Calculated properties

MACE-MPA-0 (machine-learned potential) run on Ni2GeAl (P4/mmm) (remark: doubtful: it relaxed to a cell whose proportions differ from the given one's by over 8%) finished: incompressibility = 156 GPa
PBE+D3(BJ) run on Bi2Se2Te, sheet, two layers, parallel, Se over Se finished: ionization potential (IP) = 5.63 eV
DFT-PBEsol run on YNbN2S (P-6m2) finished: volume = 14.5 Å3/atom
DFT (LDA) run on YBiO2Cl2 (P21/m), 4 + 4 superlattice finished: mean interatomic distance between yttrium and its 4 nearest neighbouring atoms = 2.228 angstrom, mean interatomic distance between bismuth and its 4 nearest neighbouring atoms = 2.274 angstrom
DFT-PBEsol run on ferroelectric lithium metatantalate finished: me* = 0.98 m_0
rSCAN run on GeBiSbSe4, 2D sheet, two layers, turned 180°, Se over Bi finished: N(E) within ~0.2 eV of EF = 0.048 states/eV per atom
r2SCAN+D3(BJ) run on Zn4TeSSe2 (P3m1), 2 + 2 superlattice (remark: doubtful: it includes the strain energy of another functional's geometry) finished: ΔHf = -0.77 eV per atom
revPBE run on Pb4TeSSe2 (P21/m), 2 + 2 superlattice (remark: doubtful: it includes the strain energy of another functional's geometry) finished: ΔHf = -0.51 eV per atom